[DFT (PBEsol)] Cs2KMoBr3F3 in Fmm2 (remark: doubtful: the cell and its end members may not have kept one structure): energy of mixing from Cs2KMoBr6 and Cs2KMoF6 in the Fm-3m structure = 46.99 meV/atom